Computed values

Task: estimate the HSE result for NaAg3ZrSe3S (R3m).
Answer: formation energy -0.87 eV per atom

Q: What does r²SCAN give for Hf3ZrN4 (C2/c)?
A: The formation energy is -2.00 eV per atom.

Task: estimate the PET-OMat-S (machine-learned potential) result for ordered Mg₂Si₀.₂₅Sn₀.₇₅ (Pm-3m).
Answer: formation energy -0.16 eV per atom

Q: What does r2SCAN+D3(BJ) give for O6 Pd1 Sr2 Te1 (C2/m)?
A: The formation energy is -2.02 eV per atom.

Q: What does SevenNet-0 (machine-learned potential) give for Co8 Mn4 Pb3 Sb1 (Pm-3m)?
A: The formation energy is 0.16 eV per atom.

Task: estimate the GGA-PBEsol result for Au1 Pd6 Sb2 (C2/m).
Answer: formation energy -0.34 eV per atom

Q: What does r2SCAN+SOC give for Mg2 Pd1 (I4/mcm) (remark: doubtful: it includes the strain energy of another functional's geometry)?
A: The formation energy is -0.53 eV per atom.

Q: What does MACE-MPA-0 (machine-learned potential) give for Cu2 La2 O5 (C2/m)?
A: The formation energy is -2.31 eV per atom.